Calculated properties

orthorhombic Ge3Si3N8 (space group Imm2, #44)
functional: PBE
harmonic average of the effective mass of holes over crystal directions: 0.761 m0